Calculated properties

| Crystal | Symmetry | Functional | net spin moment [μ_B/atom] |
|---|---|---|---|
| NiCr₆Lu₃C₂ | Cmcm, No. 63 | GGA-PBE | 0.00 |